Simulation summary

* amorphous Ga-Zn-O with Ga:Zn = 5:1, O atom (neighbours Ga at 1.79 Å (which has 4 O), Ga at 1.88 Å (4 O), Ga at 1.91 Å (5 O)), non-defective cell, melt-quench realization 2, spectrum broadened by 1 eV, photon energies calibrated using the experimental ZnO peak: LAK with a full core hole on r2SCAN geometries (remark: such values missed their lab check; a learned potential made the glass) onset of the O K-edge absorption (where the cross-section reaches 0.25 Mb) 533.23 eV, centroid of the O K-edge absorption (over 528 to 548 eV) 538.83 eV, peak energy of the O K-edge absorption (the only peak) 534.8 eV